1. the gas-phase oxidative addition CoH(PF3)3 + NH3 → CoH2(NH2)(PF3)3: r2SCAN-D4//ωB97X-D3(BJ) (remark: the same calculation in ωB97M-V missed its lab check on transition metals' reaction enthalpies; a species has a lower, rearranged form; the path may end in a higher isomer of the product; a species is a high-lying quintet, not what would really form) reaction enthalpy at 298 K 294.8 kJ/mol
2. the gas-phase protolysis WBr5 + PH3 → W(PH2)Br4 + HBr: CCSD(T)//ωB97X-D3(BJ) (remark: the same calculation in ωB97M-V missed its lab check on transition metals' reaction enthalpies; strong spin-orbit coupling is left out) reaction enthalpy at 298 K 26.6 kJ/mol
3. gas-phase ligand exchange W((CH3)3CN)2(N(CH3)2)2 + Si2H6 → WH((CH3)3CN)2(N(CH3)2) + CH3N(CH3)SiH2SiH3: ωB97M-V//ωB97X-D3(BJ) (remark: not checked against measurements) reaction enthalpy at 298 K 17.9 kJ/mol, Gibbs energy of reaction at 100 °C and 1 bar 7.4 kJ/mol, Gibbs energy of reaction at 200 °C and 1 bar 4.3 kJ/mol, Gibbs energy of reaction at 300 °C and 1 bar 1.1 kJ/mol, Gibbs energy of reaction at 400 °C and 1 bar -2.2 kJ/mol
4. the gas-phase ligand exchange SiH2I2 + Al(C2H5)3 → SiH2ICH2CH3 + Al(C2H5)2I: PBE0-D3(BJ)//ωB97X-D3(BJ) (remark: not checked against measurements) reaction enthalpy at 298 K -103.0 kJ/mol
5. oxidative addition RhCl(CO)2(g) + HF(g) → RhHClF(CO)2(g): PW6B95-D3(BJ)//ωB97X-D3(BJ) (remark: the same calculation in ωB97M-V missed its lab check on transition metals' reaction enthalpies) reaction enthalpy at 298 K 34.9 kJ/mol
6. oxidative addition Pt(CH2CHCH2)2(g) + SiHCl3(g) → PtH(CH2CHCH2)2(SiCl3)(g): PW6B95-D3(BJ)//ωB97X-D3(BJ) (remark: the same calculation in ωB97M-V missed its lab check on transition metals' reaction enthalpies) reaction enthalpy at 298 K -36.8 kJ/mol
7. gas-phase conversion of SiH2ClF to SiH2F2 via protonolysis by HF with release of HCl: PW6B95-D3(BJ)//ωB97X-D3(BJ) reaction enthalpy at 298 K -48.9 kJ/mol
8. the gas-phase oxidative addition Ir(CH2CHCH2)(CO)2 + SiH4 → IrH(CH2CHCH2)(SiH3)(CO)2: r2SCAN-D4//ωB97X-D3(BJ) (remark: the same calculation in ωB97M-V missed its lab check on transition metals' reaction enthalpies) reaction enthalpy at 298 K -72.6 kJ/mol
9. gas-phase protolysis Rh(EtCp)(cod) + HI → Rh(cod)I + EtCpH, EtCpH: 1-ethylcyclopentadiene, cod: 1,5-cyclooctadiene: PBE0-D3(BJ)//ωB97X-D3(BJ) (remark: the same calculation in ωB97M-V missed its lab check on transition metals' reaction enthalpies) reaction enthalpy at 298 K 48.6 kJ/mol
10. gas-phase silylation MoCp2Cl2 + SiH4 → Mo(SiH3)CpCl2 + CpH: ωB97M-V//ωB97X-D3(BJ) (remark: not checked against measurements) reaction enthalpy at 298 K 104.3 kJ/mol, Gibbs energy of reaction at 100 °C and 1 bar 83.1 kJ/mol, Gibbs energy of reaction at 200 °C and 1 bar 77.9 kJ/mol, Gibbs energy of reaction at 300 °C and 1 bar 72.8 kJ/mol, Gibbs energy of reaction at 400 °C and 1 bar 67.8 kJ/mol
11. abstraction SiH3N(CH3)2(g) + F(g) → SiH2N(CH3)2(g) + HF(g): ωB97M-V//ωB97X-D3(BJ) reaction enthalpy at 298 K -185.8 kJ/mol, Gibbs energy of reaction at 100 °C and 1 bar -191.6 kJ/mol, Gibbs energy of reaction at 200 °C and 1 bar -193.4 kJ/mol, Gibbs energy of reaction at 300 °C and 1 bar -195.2 kJ/mol, Gibbs energy of reaction at 400 °C and 1 bar -196.9 kJ/mol
12. the gas-phase protolysis TiCpCl3 + HCl → TiCl4 + CpH: PW6B95-D3(BJ)//ωB97X-D3(BJ) (remark: the same calculation in ωB97M-V missed its lab check on transition metals' reaction enthalpies) reaction enthalpy at 298 K 38.4 kJ/mol
13. the gas-phase insertion Al(CH3CH(CH3)O)(CH3)2 + GeH2 → Al(CH3CH(CH3)O)(GeH2CH3)(CH3): PW6B95-D3(BJ)//ωB97X-D3(BJ) reaction enthalpy at 298 K -163.2 kJ/mol
14. oxidative addition Pt(CH2CHCH2)2(g) + HCl(g) → PtH(CH2CHCH2)2Cl(g): ωB97M-V//ωB97X-D3(BJ) (remark: this method missed its lab check on transition metals' reaction enthalpies; a species has a lower, rearranged form) reaction enthalpy at 298 K 17.3 kJ/mol, Gibbs energy of reaction at 100 °C and 1 bar 68.9 kJ/mol, Gibbs energy of reaction at 200 °C and 1 bar 82.8 kJ/mol, Gibbs energy of reaction at 300 °C and 1 bar 96.7 kJ/mol, Gibbs energy of reaction at 400 °C and 1 bar 110.6 kJ/mol
15. gas-phase oxidative addition Ir(acac)(cod) + CH4 → IrH(acac)(CH3)(cod), acac: acetylacetonate, cod: 1,5-cyclooctadiene: PBE0-D3(BJ)//ωB97X-D3(BJ) (remark: the same calculation in ωB97M-V missed its lab check on transition metals' reaction enthalpies; a species has a lower, rearranged form) reaction enthalpy at 298 K 57.6 kJ/mol
16. the gas-phase protolysis RhCl(CO)2 + CH3C(O)OH → Rh(CH3C(O)O)(CO)2 + HCl: PBE0-D3(BJ)//ωB97X-D3(BJ) (remark: the same calculation in ωB97M-V missed its lab check on transition metals' reaction enthalpies) reaction enthalpy at 298 K -32.2 kJ/mol